Computed values

hydroxylated m-ZrO$_{2}$($\bar{1}$11) with 4.5 bridging OH per nm², reaction O-Ti(OiPr)3* + H2O → O-Ti(OH)(OiPr)2* + iPrOH (co-reactant's ligand exchange; following O-H* + Ti(OiPr)4 → O-Ti(OiPr)3* + iPrOH; the grafted Ti is bonded to two O of the surface), 1.33 nm² cell | r2SCAN+rVV10 (remark: charges from the smooth valence density) | net Bader charge of the reacting Ti at the TS 2.29 e | net Bader charge of the reacting H at the TS 0.65 e